CrPO2S2 (No. 65)
functional: MACE-MPA-0 (machine-learned potential)
remark: doubtful: it relaxed to a cell whose proportions differ from the given one's by over 8%; without LO-TO splitting
highest Γ-point phonon frequency: 696 1/cm

Ti2N2O (No. 36), -2% [001] uniaxial strain
functional: PBE
elastic strain energy: 1.924 meV atom⁻¹
uniaxial normal stress (compression negative): -1.703 GPa

Tl2ZnSiS4 (No. 12), keeping the Tl2ZnTiS4 lattice
functional: PBE
average nearest-neighbor distance ⟨dNN⟩: 2.534 Å
Si-site bond length averaged over the 6 nearest neighbours: 2.388 Å

ordered Ge0.25Si0.75 (No. 160), (0001)-plane biaxial strain: +1%
functional: PET-OMat-S (machine-learned potential)
elastic strain energy: 2.501 meV atom⁻¹
average of the two in-plane principal stresses (tension taken as positive): 1.857 GPa